First-principles data

Within DFT (r2SCAN), Pb3C2Ge (Cm, no. 8) is found to have a first-shell ⟨d⟩ at the Pb site of 2.358 angstrom.

Within rev-vdW-DF2, Pb2Ge2SSeTe2 (Pm) is found to have a first-shell ⟨d⟩ at the Pb site of 3.289 angstrom.

Within DFT (r2SCAN), Pb2GeSiO8 (I-4, no. 82) (lattice parameters set to Sn2GeSiO8 values) (remark: doubtful: the result may have an error that comes from the set-up or the analysis) is found to have a first-shell ⟨d⟩ at the Pb site of 2.182 angstrom.

Ge2Pb5C (Pm, no. 6) was studied in DFT (PBE), where its first-shell ⟨d⟩ at the Pb site equals 3.008 angstrom.

Within DFT (PBEsol), GePb5C5Sn (Cm, no. 8) is found to have a first-shell ⟨d⟩ at the Pb site of 2.336 angstrom.

Within rVV10, Pb4SSeTe2 (Pm) is found to have a first-shell ⟨d⟩ at the Pb site of 3.056 angstrom.